| Crystal | Case | Theory | Remark | Result |
|---|---|---|---|---|
| H-terminated Si(111) except at the reaction site | reaction F* + H* → HF(g) (recombinative desorption) at two neighbouring top atoms (Si-F and Ge-H), 1.15 nm² cell | r2SCAN+rVV10 | a state with two lone dangling bonds may have a lower, spin-polarized form | zero-point energy correction to the reaction energy to the separated products -0.03 eV |
| clean germanium (001) surface with a 2×1 reconstruction | reaction InCl3(g) → InCl2* + Cl* (dissociative adsorption; the two halves go to neighbouring atoms of two dimers in one row) at whichever two nearby dimer atoms give the lowest path (bare Ge and bare Ge), 2.56 nm² cell | r2SCAN+rVV10 | a state with two lone dangling bonds may have a lower, spin-polarized form; other bonds change too | ZPE correction to the reaction energy, separated reactants → product 0.02 eV |
| clean β-Mo₂N(001) | etch step CH3F(g) → CH3 (on 1 Mo) + F (on 1 Mo) (CH3F breaking its C-F bond), 1.44 nm² cell | r2SCAN+rVV10 | r2SCAN+rVV10's magnetism here may be an artefact; the surface is metastable, as it has a lower form | ZPE correction to the reaction energy (separated reactants → product) -0.05 eV |
| amorphous phase of La₂O₃ | reaction La-O + NH3 → La-NH2 + H-O of one molecule with one La-O bond, at one 2.34 Å bond picked as typical, with the attacked La bonded to 7 O, and the leaving O to 4 La at angles of 96°, 102° and 102° to the bond | r2SCAN+rVV10 | a learned potential made the glass; other bonds change too; the attacked bond doesn't fully break | change in zero-point energy on reaction (from the free molecule and the empty glass) 0.04 eV |
| InAs (111)B (clean, 2x2 reconstruction) | reaction Al(CH3)3(g) → Al(CH3)2* + CH3* (dissociative adsorption) at two atoms of one trimer (bare As and bare As), 1.92 nm² cell | r2SCAN+rVV10 | other bonds change too | ZPE correction to the reaction energy, separated reactants → product 0.07 eV |
| otherwise H-passivated diamond(001)-2×1 | reaction Br* + H* → HBr(g) (recombinative desorption) at the two atoms of one dimer (C-Br and C-H), 1.01 nm² cell | r2SCAN+rVV10 | the surface rearranged as it relaxed | zero-point energy correction to the reaction energy to the separated products -0.19 eV |
| OH-covered bixbyite In₂O₃(111), bridging OH site density 3.4 per nm² | reaction O-H* + O-In(acac)2* → (O)2In(acac)* + Hacac (later ligand exchange; following O-H* + In(acac)3 → O-In(acac)2* + Hacac; the grafted In is bonded to one O and one OH of the surface), 1.78 nm² cell | r2SCAN+rVV10 | may be largely strain | zero-point energy correction to the reaction energy to the separated products -0.01 eV |
| (110)-oriented GaP surface, otherwise free of adsorbates | reaction H2(g) + Cl* → H* + HCl(g) (exchange with a surface group; the molecule's H atom bonds to the surface group's Cl atom, and the rest of the molecule stays on the surface) at a surface Ga atom, a neighbouring P bears H, 1.25 nm² cell | r2SCAN+rVV10 | - | change in zero-point energy from isolated reactants to isolated products 0.07 eV |
| amorphous Si₃N₄ with F and NH surface densities of 4.3 and 4.3 nm⁻², respectively | etch step (*N)2SiF2 + F2(g) → (*N)SiF3 + *NF (F2 breaking the Si-N back bond; once the site has reacted with 1 HF), at the Si that starts bonded to F at 1.58, F at 1.58, N at 1.72 and N at 1.74 Å, whose 1.74 Å bond breaks, 1.16 nm² cell | r2SCAN+rVV10 | its edge-sharing tetrahedra may be unusually reactive; one patch of a glass that a learned potential made; one site of one small amorphous model; the surface is metastable, as it has a lower form | zero-point energy correction to the reaction energy relative to the separated reactants 0.05 eV |
| amorphous phase of Ta₃N₅ | reaction Ta-N + HBr → Ta-Br + H-N of one molecule with one Ta-N bond, at one 1.93 Å bond picked for a low transition state, with the attacked Ta bonded to 6 N, and the leaving N to 2 Ta at an angle of 145° to the bond | r2SCAN+rVV10 | a learned potential made the glass; other bonds change too; the molecule falls apart with no barrier; the attacked bond doesn't fully break | change in zero-point energy on reaction (from the free molecule and the empty glass) 0.17 eV |
| α-cristobalite SiO₂(101) with 4.9 × 10¹⁴ NH₂ cm⁻² | etch step (*O)SiF3 + HF(g) + H2O(g) → *OH + H2O(g) + SiF4(g) (HF breaking the last Si-O back bond, with H2O as the proton's relay; once the site has reacted with 2 HF), 1.63 nm² cell | r2SCAN+rVV10 | the surface is metastable, as it has a lower form | zero-point contribution to ΔE_rxn from separated reactants to separated products 0.07 eV |
| clean Si(111) (2×2) surface with adatoms and rest atoms | etch step F2(g) → 2 F (each on 1 Si) (F2 breaking its F-F bond), 1.54 nm² cell | r2SCAN+rVV10 | - | ZPE correction to the reaction energy (separated reactants → product) 0.10 eV |
| amorphous phase of LaAlO₃ | reaction Al-O + H2O → Al-OH + H-O of one molecule with one Al-O bond, at one 1.71 Å bond picked for a low transition state, with the attacked Al bonded to 4 O, and the leaving O to 1 Al and 2 La at angles of 128° and 130° to the bond | r2SCAN+rVV10 | a learned potential made the glass; other bonds change too; the attacked bond doesn't fully break; includes a lasting rearrangement of the glass | change in zero-point energy on reaction (from the free molecule and the empty glass) 0.12 eV |
| amorphous phase of HfSiO₄ | reaction Si-O + CH3OH → Si-OCH3 + H-O of one molecule with one Si-O bond, at one 1.6 Å bond picked for a low transition state, with the attacked Si bonded to 4 O, and the leaving O to 1 Si and 1 Hf at an angle of 151° to the bond | r2SCAN+rVV10 | a learned potential made the glass; other bonds change too; the attacked bond doesn't fully break | change in zero-point energy on reaction (from the free molecule and the empty glass) 0.09 eV |
| amorphous phase of Hf₂Si₂O₅N₂ | reaction Hf-O + HBr → Hf-Br + H-O of one molecule with one Hf-O bond, at one 1.97 Å bond picked as typical, with the attacked Hf bonded to 4 O and 2 N, and the leaving O to 2 Hf at an angle of 132° to the bond | r2SCAN+rVV10 | a learned potential made the glass; other bonds change too; the molecule falls apart with no barrier; the attacked bond doesn't fully break | change in zero-point energy on reaction (from the free molecule and the empty glass) 0.16 eV |
| OH-covered a-Ta₂O₅ with 4.7 OH nm⁻² | reaction O-Zr(NEtMe)3* + H2O → O-Zr(NEtMe)2(OH)* + HNEtMe (co-reactant's ligand exchange; following O-H* + Zr(NEtMe)4 → O-Zr(NEtMe)3* + HNEtMe; the grafted Zr is bonded to one O and one OH of the surface), 1.27 nm² cell | r2SCAN+rVV10 | one patch of a glass that a learned potential made; other bonds change too | zero-point vibrational energy (ZPVE) correction to the reaction energy between separated reactants and separated products 0.12 eV |
| bare (001)-oriented monoclinic ZrO₂ surface | etch step HCl(g) → Cl (on 2 Zr) + H (on 1 O), with the surface's O-Zr formed (HCl splitting its H-Cl bond, starting over Zr and O), 1.07 nm² cell | r2SCAN+rVV10 | the surface is metastable, as it has a lower form | zero-point energy correction to the reaction energy relative to the separated reactants 0.15 eV |
| H-covered diamond(110) | reaction Cl(g) + H* → HCl(g) (abstraction by a radical) at a surface C atom, 1.07 nm² cell | r2SCAN+rVV10 | - | zero-point vibrational energy (ZPVE) correction to the reaction energy between separated reactants and separated products -0.17 eV |
| rutile SnO₂(110), hydroxylated with 4.7 terminal OH/nm² and 4.7 bridging OH/nm² | reaction O-H* + O-SnMe(NMe2)2* → (O)2SnMe(NMe2)* + HNMe2 (later ligand exchange; following O-H* + SnMe(NMe2)3 → O-SnMe(NMe2)2* + HNMe2; the grafted Sn is bonded to one O and one OH of the surface), 1.29 nm² cell | r2SCAN+rVV10 | other bonds change too; sensitive to the slab's thickness | zero-point energy correction to the reaction energy to the separated products 0.08 eV |
| OH-covered a-HfO₂ with 6.7 OH nm⁻² | reaction O-H* + TaCl5 → O-TaCl4* + HCl (first ligand exchange), 1.19 nm² cell | r2SCAN+rVV10 | one patch of a glass that a learned potential made | zero-point vibrational energy (ZPVE) correction to the reaction energy between separated reactants and separated products -0.10 eV |
| clean ZrN(100) | etch step *NH2 + *NH → *N + NH3(g) (NH3 forming from NH2 and a neighbouring NH; once the site has reacted with 3 HF), 1.36 nm² cell | r2SCAN+rVV10 | its electronic state is in doubt; the initial surface may have a lower form | zero-point correction to the reaction energy to the separated products -0.06 eV |
| a-SiOCN (11 at.% H, Si₄₀O₄₀N₁₈C₁₀H₁₄ supercell) | reaction Si-N + H2S → Si-SH + H-N of one molecule with one Si-N bond, at one 1.74 Å bond picked for a low transition state, with the attacked Si bonded to 1 O, 1 N and 2 C, and the leaving N to 1 H and 2 Si at angles of 113° and 121° to the bond | r2SCAN+rVV10 | the glass is a bond-switching model; the attacked bond doesn't fully break | change in zero-point energy on reaction (from the free molecule and the empty glass) 0.17 eV |
| amorphous GeS2 | reaction Ge-S + HCl → Ge-Cl + H-S of one molecule with one Ge-S bond, at one 2.15 Å bond picked for a low transition state, with the attacked Ge bonded to 3 S, and the leaving S to 2 Ge at an angle of 105° to the bond | r2SCAN+rVV10 | a learned potential made the glass; other bonds change too; the molecule splits at another bond first; includes a settling of the glass itself | change in zero-point energy on reaction (from the free molecule and the empty glass) 0.06 eV |
| amorphous phase of Al₃O₃N | reaction Al-O + NH3 → Al-NH2 + H-O of one molecule with one Al-O bond, at one 1.98 Å bond picked for a low transition state, with the attacked Al bonded to 4 O and 1 N, and the leaving O to 3 Al at angles of 89° and 138° to the bond | r2SCAN+rVV10 | a learned potential made the glass; other bonds change too; the attacked bond doesn't fully break | change in zero-point energy on reaction (from the free molecule and the empty glass) 0.13 eV |
| hydrogenated amorphous silicon carbide (SiC:H) with 42% H (modelled as Si40C44H60) | reaction Si-C + HBr → Si-Br + H-C of one molecule with one Si-C bond, at one 1.9 Å bond picked for a low transition state, with the attacked Si bonded to 4 C, and the leaving C to 4 Si at angles of 84°, 104° and 136° to the bond | r2SCAN+rVV10 | the glass is a bond-switching model | change in zero-point energy on reaction (from the free molecule and the empty glass) 0.16 eV |
| amorphous phase of SrTiO₃ | reaction Ti-O + HCl → Ti-Cl + H-O of one molecule with one Ti-O bond, at one 1.8 Å bond picked for a low transition state, with the attacked Ti bonded to 5 O, and the leaving O to 2 Ti and 1 Sr at angles of 95° and 143° to the bond | r2SCAN+rVV10 | a learned potential made the glass; other bonds change too; the molecule falls apart with no barrier; the attacked bond doesn't fully break | change in zero-point energy on reaction (from the free molecule and the empty glass) 0.16 eV |
| bare 4H-SiC(11-20) | etch step ClF3(g) → ClF (near the surface, with no covalent bond to it) + 2 F (each on 1 Si) (ClF3 breaking its Cl-F bond), 1.07 nm² cell | r2SCAN+rVV10 | its electronic state is in doubt | ZPE correction to the reaction energy (separated reactants → product) 0.02 eV |
| otherwise clean (110)-oriented AlSb surface | reaction Cl* + H* → HCl(g) (recombinative desorption) at two top atoms that face each other across a trough (Al-Cl and Sb-H), 1.61 nm² cell | r2SCAN+rVV10 | - | zero-point energy correction to the reaction energy to the separated products -0.03 eV |